Simulation summary

A Gd-on-Pb substitution in rock-salt lead monoselenide was studied in r2SCAN+rVV10, where its gadolinium Bader net charge at a total defect charge of +1 equals 1.86 e.